At the r2SCAN level, Co2Rh3Pd (space group Cmcm, orthorhombic) shows a magnetisation of 1.03 T and a spin polarisation at Fermi level of -20 %. According to r2SCAN, Ca2Cu3ZnSn4 (space group P-4m2, tetragonal) has a volume of 21 Å³ per atom. According to HSE06, YScI6 (space group C2) has a calculated band gap of 3.1 eV. At the r2SCAN level, Hf9TiIn2 (space group P4/mmm) shows a resistivity times mean free path along worst axis of 29.4 ×10⁻¹⁶ Ω m². At the r2SCAN level, CaIr2GaP (space group P4/nmm, tetragonal) shows a permittivity at 633 nm (ε1) of 0.80 and a permittivity at 633 nm (ε2) of 15. According to r2SCAN+U, K4NaNi3F12 (space group Im-3m, cubic) has an electrons per atom (filled shells, K 3p) of 6.0, a band centre from the Fermi level (filled shells, K 3p) of -10.89 eV, an electrons per atom (filled shells, Ni 3d) of 8.0, a band centre from the Fermi level (filled shells, Ni 3d) of -2.60 eV, an electrons per atom (filled shells, F 2p) of 5.7 and a band centre from the Fermi level (filled shells, F 2p) of -2.94 eV. According to r2SCAN+rVV10, PtTe2 (space group Pnma) has a states at Fermi level with spin-orbit coupling of 0.40 per eV per atom. According to r2SCAN+U, CaCoTeO6 (space group C2) has a mean Bader charge (Ca) of 1.68 e, a mean Bader charge (Co) of 1.70 e, a mean Bader charge (Te) of 3.42 e and a mean Bader charge (O) of -1.13 e. At the r2SCAN level, Hf4MoIn3 (space group P4/mmm, tetragonal) shows a nearest neighbours (Hf–Mo) of 2.81 Å and a nearest neighbours (Hf–In) of 3.06 Å. At the r2SCAN level, Ca8Ag2Ga (space group C2/m, monoclinic) shows a volume of 32 Å³ per atom. According to r2SCAN, MgZrAgSn (space group Pmmm) has a volume of 20 Å³ per atom. According to r2SCAN, ScCr2Pd9 (space group P4/mmm, tetragonal) has a net moment of 0.0 μB per atom.